Calculated properties

Ca2Cu2HfS5 (space group C2/m)
functional: r²SCAN
energy spacing of the two uppermost valence bands: 0.10 eV

K₂Li₄SbAs (space group Pmm2)
functional: r²SCAN
energy spacing of the two uppermost valence bands: 0.55 eV